DFT results

- CuAgLa$_{2}$Si$_{2}$ (P-6m2), Pb replacing Ag, on 1 of 4 sublattice sites: PBE+D3 average DOS within approximately ±0.4 eV of the Fermi level 0.612 states/eV per atom
- NbW$_{2}$VS$_{8}$ (Pmm2): PBE+D3(BJ) (remark: doubtful: the average over energy may be far from the value at the Fermi level itself, and can even change the other way) average DOS within approximately ±0.4 eV of the Fermi level 0.437 states/eV per atom
- LuNi2Si2 (I4/mmm), neutral Lu-on-Ni antisite, under -1% of biaxial strain in the (001) plane, 25-atom cell: WC average DOS within approximately ±0.4 eV of the Fermi level 0.466 states/eV per atom
- Ti$_{5}$Zr (P-6m2), Ta replacing Zr, on 1 of 4 sublattice sites: DFT (PBEsol) average DOS within approximately ±0.4 eV of the Fermi level 1.229 states/eV per atom
- Hf2SeTe3 (P3m1), Bi substituting for Te (site 3 of 3), 1 in 12: r²SCAN+rVV10 average DOS within approximately ±0.4 eV of the Fermi level 0.363 states/eV per atom
- Zr$_{2}$HfCN$_{2}$ (P-3m1): DFT (PBE) average DOS within approximately ±0.4 eV of the Fermi level 0.290 states/eV per atom
- Ni$_{3}$Pt$_{2}$Co$_{3}$ (P4mm), Zn replacing Co (next to 4 Co, 4 Ni and 4 Pt), 16.7% Zn-doped: r2SCAN meta-GGA average DOS within approximately ±0.4 eV of the Fermi level 0.903 states/eV per atom, spin polarization near the Fermi level -67.82 %, net spin magnetic moment per cell 15.53 μ_B, largest local spin magnetic moment μ$_{spin}$ 2.057 μ_B
- VGe$_{3}$ (Pm-3n), Hf replacing vanadium, 25% Hf-doped: SCAN average DOS within approximately ±0.4 eV of the Fermi level 0.516 states/eV per atom, spin polarization near the Fermi level -2.18 %, net spin magnetic moment per cell 7.012 μ_B, largest local spin magnetic moment μ$_{spin}$ 2.043 μ_B